Computed values

Task: estimate the LAK on r2SCAN geometries result for an O atom (bonded to 2 Ga and 1 Zn at 1.80 to 2.05 Å) in gallium zinc oxide (amorphous, 1 Ga per 1 Zn) (defect-free, melt-quenched sample 6) (remark: such values missed their lab check; a learned potential made the glass).
Answer: ¹⁷O quadrupole coupling constant (C_Q) 4.66 MHz

Task: estimate the HSE06 on r2SCAN geometries result for an O atom (bonded to 1 In and 2 Ga; 2.72 Å from the defect) at an O vacancy holding two H (charge +2; as one H on metal and a hydroxyl; the missing O was bonded to 3 Ga; nearest metals Ga at 1.8 Å, Ga at 2.3 Å, Ga at 2.7 Å, Ga at 3.0 Å and Ga at 3.0 Å) in indium gallium oxide (amorphous, 1 In per 2 Ga) (remark: such values missed their lab check; a learned potential made the glass).
Answer: ¹⁷O quadrupole coupling constant (C_Q) 4.67 MHz

Q: What does HSE06 on r2SCAN geometries give for an O atom (bonded to 1 In and 3 Zn; 3.35 Å from the defect) at an O vacancy with one H 2.1 Å away (charge -1; as H on metal; the missing O was bonded to 2 In and 2 Zn; the metals nearest to the vacant site are In at 1.4 Å, Zn at 2.2 Å, Zn at 2.6 Å, Zn at 2.7 Å and In at 2.7 Å) in amorphous In-Ga-Zn-O (In:Ga:Zn = 5:1:6) (remark: such values missed their lab check; a learned potential made the glass; the structure isn't a minimum in HSE06; it may ionize in a larger cell; metals trap two of the electrons, and in HSE06 such forms are almost never as stable as charge +1)?
A: The ¹⁷O quadrupole coupling constant (C_Q) is 1.51 MHz.

Q: What does HSE06 on r2SCAN geometries give for an O atom (bonded to 1 Ga and 3 Zn; to 1 Ga and 2 Zn without the defect; 3.46 Å from the defect) at interstitial H (charge -1; as a hydroxyl; nearest metals Zn at 2.6 Å, Zn at 2.7 Å, Zn at 2.9 Å, Ga at 3.0 Å and In at 3.2 Å) in amorphous In-Ga-Zn-O (In:Ga:Zn = 1:3:6) (remark: such values missed their lab check; a learned potential made the glass; it may ionize in a larger cell; metals trap two of the electrons, and in HSE06 such forms are almost never as stable as charge +1)?
A: The ¹⁷O quadrupole coupling constant (C_Q) is 3.79 MHz.